DFT results

Task: estimate the r2SCAN result for Ga3As2Sb (Imm2) (-3% (100) biaxial strain) (remark: without LO-TO splitting).
Answer: highest optical phonon frequency at Γ 283 cm⁻¹

Q: What does MACE-MPA-0 (machine-learned potential) give for Cs2WI6 (Fm-3m) (remark: without LO-TO splitting)?
A: The highest optical phonon frequency at Γ is 140 cm⁻¹.